[B2GP-PLYP-D3(BJ)//ωB97X-D3(BJ)] the gas-phase dissociation (SiMeCl2)2 → CH3SiClSiCl2CH3 + Cl, parent molecule: 1,1,2,2-tetrachloro-1,2-dimethyldisilane (remark: not checked against measurements): bond dissociation energy at 0 K = 4.66 eV
[r2SCAN] S segregant at the N-terminated Cu(111)/TiN(111) coincidence interface, most favourable interstitial site, a single solute atom per 0.66 nm², 4:3 in-plane cell ratio, misoriented by 30°, TiN strained -2.4%/-2.4% (remark: not checked against measurements; an idealized interface, with no sites tried inside the TiN): segregation energy from substitutional solution in bulk copper (negative when the solute is bound) = 1.58 eV
[HSE06 on r2SCAN geometries] Si (space group Fd-3m, no. 227), shear displacement of 1/2[1-10] across the (111) slip plane, shuffle set, free-hole concentration of 10×10²⁰ cm⁻³ (remark: not checked against measurements; the cell has little or no gap): unstable stacking fault energy γ_usf with in-plane relaxation also allowed = 1743 mJ/m²
[r2SCAN+rVV10] Cl-covered Ni(111) at a coverage of 14.4 Cl atoms/nm², starting from the clean surface, surface unit cell of 0.62 nm² (remark: a rebuilt layer, which a real surface needn't reach; from a provisional projection; its electronic state is in doubt): mean ICOHP in the starting surface of the nickel–nickel back bonds that remain intact, surface Ni subsequently bonded to 1 added Cl = -1.08 eV, post-modification mean ICOHP of surviving Ni-Ni back bonds at surface Ni bonded to 1 added Cl = -1.06 eV
[rev-vdW-DF2] loss of one H atom from adsorbed CHCHCHCHC to the surface, forming CHCCHCHC* and H*, on Al-terminated CuAl2(001) (θ phase) (remark: this method missed its lab check): barrier height from the adsorbed reactant to the transition state = 0.65 eV
[TASK] Mg replacing In, plus added H, near the interface of an amorphous HfO2 layer on amorphous In3GaZn2O8, 3.2 angstroms inside the In3GaZn2O8 (amorphous) from interface 1 (remark: one site in one model; one charge is only metastable; the glass itself may hold the carrier; the same calculation in HSE06 missed its lab check): E(+2/0) − EV, with EV of amorphous In3GaZn2O8 = -0.28 eV
[r2SCAN] amorphous InGaZnO4, O atom (bonded to 2 In, 1 Ga and 1 Zn; 2.54 Å from the defect) at an O vacancy holding one H (charge +1; as H on metal; the missing O was bonded to 2 In, 1 Ga and 1 Zn; nearest metals Ga at 2.0 Å, In at 2.3 Å, Zn at 2.3 Å, In at 2.4 Å and Zn at 3.3 Å) (remark: not checked against measurements; a learned potential made the glass; without the cell's charged background, about 0.2 eV higher per unit of positive charge; with the core hole its sign may differ): O 1s binding energy shift in the initial-state approximation, relative to the O mean in the pristine film = 0.41 eV, initial-state O 1s core-level shift (CLS) from the same atom's binding energy in the pristine structure = 0.10 eV
[r2SCAN on r2SCAN+rVV10 geometries] clean (-111)-oriented monoclinic HfO2 surface, Cl atom (bonded to B) of intact adsorbed BCl3, adsorbed at an areal density of 0.76/nm²: ground-state QTAIM charge of Cl = -0.72 e, Bader charge on core-ionised Cl, counting the hole's positive charge = 0.05 e, Bader electrons gained by the adsorbate upon core-hole creation (overestimates the charge transfer) = 0.15
[r2SCAN-D4//PBE0-D3(BJ)] gas-phase reaction [SrH2]2 → 2 SrH2 (remark: not checked against measurements): ΔH_diss at 298 K = 243.7 kJ mol⁻¹
[HSE06 ΔSCF on r2SCAN+rVV10 geometries] α-cristobalite SiO2(101) slab with single (Q3) silanols at a coverage of 4.9 nm⁻², N atom (in C2H8NOSi; bonded to 2 C and Si) of the adsorbed product of the step O-SiH(NMe2)2* + H2O → O-SiH(NMe2)(OH)* + HNMe2 (earlier: SiH(NMe2)3 binds at O-H and loses NMe2 as HNMe2), adsorbed at an areal density of 0.61/nm² (remark: its lab check passed, but had no case like this; the product may have lower forms): N 1s BE (vs. E_vac of the adsorbate-free surface, one-point calibration to experiment) = 404.26 eV
[r2SCAN+rVV10] clean Ge(100)-p(2×2) with buckled dimers, SiH3Cl adsorbed, 1.28 nm² surface unit cell: E_ads of the molecule (negative = bound) = -0.45 eV
[rev-vdW-DF2] elementary step *NH → *H + *N on the Si-terminated (111) surface of CoSi2: dTS(N-H), breaking bond = 1.61 Å, ν‡ (magnitude of the imaginary frequency, fixed slab) = 899 1/cm, net adsorbate charge at the transition state from Bader analysis = -1.89 e, ΔE_ZPE‡ for the forward reaction = -0.18 eV
[HISS] substitutional N on the O site in amorphous Ga-Zn-O (Ga:Zn = 2:1), relative to half a molecule each of N2 and O2, electron chemical potential at the CBM, O site originally bonded to Ga at 1.84, 1.86 and 1.87 Å (remark: a learned potential made the glass; not checked against measurements, and a related check on crystals missed; a single hole may be bound too weakly; one site in one model): E^f (q = 0) = 4.70 eV
[rev-vdW-DF2] Ta(CH3C(CH2)(CH3)N)* → Ta* + CH3C(CH2)(CH3)N* on the Al-terminated Al3Ta(110) surface (remark: this method missed its lab check; the surface itself rearranges): barrier height from the adsorbed reactant to the transition state = 2.09 eV
[r2SCAN + Boltzmann transport with a constant mean free path] CaZn11 (space group I41/amd), r2SCAN structure (remark: this method missed its lab check; the mean Hall coefficient's sign depends on the scattering that is assumed; the bands' parts of the mean Hall coefficient nearly cancel, so unequal scattering could change even its sign): low-field ordinary Hall constant at 295 K for a field applied along the a direction (positive if hole-like) = 2.88 ×10⁻¹⁰ m³/C, low-field ordinary Hall coeff. (295 K, B ∥ c, n-type negative) = 2.16 ×10⁻¹⁰ m³/C, direction-averaged ordinary low-field Hall coefficient RH at 295 K (negative for electrons) = 2.64 ×10⁻¹⁰ m³/C
[r2SCAN] interstitial F in amorphous Ga-Zn oxide (Ga:Zn = 5:1), at a site where it rests at charge -1 as a fluoride ion, with F bonded to Ga at 1.96 Å, Ga at 2.06 Å, Fermi level at the conduction band minimum, against ½F2 (remark: a learned potential made the glass; not checked against measurements; one site in one model): E^f (q = -1) = -3.82 eV
[ωB97M-V//ωB97X-D3(BJ)] the gas-phase dissociative ionization e⁻ + MoCp(CO)2(NO) → MoCp(CO)(NO) + CO⁺ + 2 e⁻ (remark: not checked against measurements): thermodynamic energy threshold E_thr at 0 K = 16.25 eV
[ωB97M-V//ωB97X-D3(BJ)] gas-phase dissociation GeCpMe3⁺ → GeCpMe2⁺ + CH3 (remark: not checked against measurements): ΔE_diss(0 K) = 1.52 eV
[dielectric-dependent range-separated hybrid r2SCAN] freestanding monolayer 2H-WSe2 under 2% biaxial tension with one Se vacancy: most stable charge state for EF at midgap = 0.00 e, most positive stable charge state = 0.00 e, lowest stable charge state = -1 e
[r2SCAN] a-In-Ga-O (cation ratio In:Ga = 3:1), O atom (bonded to 3 In; 2.77 Å from the defect) at an O vacancy holding one H (charge +1; as H on metal; the missing O was bonded to 1 In and 2 Ga; nearest metals Ga at 1.8 Å, Ga at 2.2 Å, In at 2.3 Å, In at 3.2 Å and Ga at 3.2 Å) (remark: such values missed their lab check; a learned potential made the glass): ¹⁷O C_Q = 5.93 MHz, electric-field-gradient (EFG) asymmetry η = 0.35
[r2SCAN+rVV10] amorphous Si3N4 with 4.3 NH2 and 4.3 NH per nm², etch step (*N)3Si(NH2) + HF(g) + HF(g) → (*N)3SiF + HF(g) + NH3(g) (HF replacing NH2, with a second HF as the proton's relay), initial Si site coordination: 4 N at 1.73/1.73/1.79/1.79 Å, A_cell = 1.16 nm² (remark: its edge-sharing tetrahedra may be unusually reactive; one patch of a glass that a learned potential made; one site of one small amorphous model; the surface is metastable, as it has a lower form): bond length of the newly formed Si–F bond in the product state = 1.59 Å
[PBEsol (partly with r2SCAN force constants) + T-matrix and Boltzmann transport] cubic GaSb, Si_Ga defect, 1E20 defects/cc, defect charge +1, free-carrier scattering off (remark: the same calculation in r2SCAN missed its lab check on dopants that give free carriers; the defect's scattering is probably a little low; the host's gap nearly or wholly closes in this functional): mean phonon-defect scattering rate τ⁻¹ at 0.5 THz from the force-constant perturbation VK alone = 0.0044 ns⁻¹, mean phonon-defect scattering rate τ⁻¹ at 1 THz from the force-constant perturbation VK alone = 0.15 ns⁻¹, mean phonon-defect scattering rate τ⁻¹ at 1.5 THz from the force-constant perturbation VK alone = 8.4 ns⁻¹, mean phonon-defect scattering rate τ⁻¹ at 2 THz from the force-constant perturbation VK alone = 12 ns⁻¹, mean phonon-defect scattering rate τ⁻¹ at 3 THz from the force-constant perturbation VK alone = 0.99 ns⁻¹
[LAK on r2SCAN geometries] SiGe:In (F-43m, N_In = 8.7×10²⁰ cm⁻³, 3.7% of Ge sites), non-SOC calculation, ordered alloy host at its undoped r2SCAN lattice constants, periodic neutral impurity array (remark: not checked against measurements): Fermi level depth below the valence band maximum (undoped host, rigid-band approximation, same hole concentration) = 0.321 eV, rigid-band density of states at the Fermi level of the undoped host at the same hole concentration = 4.4e+21 per eV per cm³
[HSE06-D3(BJ) on r2SCAN+rVV10 geometries] a 3-layer stack of H-MoTe2 in AbA CaC AcA stacking, sites lettered from the bottom, anions in capitals (remark: not checked against measurements): potential step ΔV (upper minus lower vacuum) = 51.3 mV, 2D electric polarization along the upward surface normal = 0.454 pC/m